Crystal, System, Functional, Remark, E_onset(with defect) − E_onset(without defect) for the same atom's O K-edge absorption [eV], Defect-induced shift of the same atom's O K-edge absorption centroid [eV]
amorphous InGaZnO₄ quenched at 3 K/ps, "O atom (neighbours Ga at 1.94 Å (which has 5 O), Zn at 2.01 Å (4 O), In at 2.06 Å (4 O); 2.79 Å from the defect) at an O vacancy (charge 0; the missing O was bonded to 1 Ga and 2 Zn; nearest metals Ga at 1.4 Å, Zn at 1.8 Å, Zn at 1.9 Å, Ga at 2.9 Å and Ga at 3.0 Å)", r²SCAN with half a core hole, such values missed their lab check; a learned potential made the glass, -0.94, 0.09
amorphous In-Ga-Zn oxide (In:Ga:Zn = 5:1:6), "O atom (of a hydroxyl; neighbours In at 2.16 Å (which has 6 O), Zn at 2.16 Å (5 O), Zn at 2.18 Å (5 O); H at 0.966 Å; 0.97 Å from the defect) at interstitial H (charge +1; as a hydroxyl; nearest metals Zn at 2.6 Å, Zn at 2.6 Å, In at 2.6 Å, Zn at 2.8 Å and Zn at 2.8 Å)", r²SCAN with a full core hole, such values missed their lab check; a learned potential made the glass; includes a lasting rearrangement of the glass, 1.32, 0.86
non-crystalline In–Ga–Zn oxide with [In]:[Ga]:[Zn] = 3:1:2, "O atom (of a hydroxyl; neighbours Zn at 1.94 Å (which has 4 O), In at 2.13 Å (6 O), In at 2.31 Å (5 O); H at 1.046 Å; 1.05 Å from the defect) at interstitial H (charge +1; as a hydroxyl; nearest metals Zn at 2.3 Å, Zn at 2.4 Å, In at 2.6 Å, In at 2.6 Å and In at 2.8 Å)", LAK with a full core hole on r²SCAN geometries, such values missed their lab check; a learned potential made the glass, 2.11, 1.21
amorphous ternary oxide containing indium and zinc in a mole ratio of 1 to 1, "O atom (of a hydroxyl; neighbours In at 2.19 Å (which has 5 O), In at 2.48 Å (6 O), In at 2.56 Å (6 O); H at 0.969 Å; 0.97 Å from the defect) at interstitial H (charge +1; as a hydroxyl; nearest metals Zn at 2.3 Å, Zn at 2.5 Å, In at 2.6 Å, Zn at 2.9 Å and In at 2.9 Å)", LAK with a full core hole on r²SCAN geometries, such values missed their lab check; a learned potential made the glass, 2.01, 1.16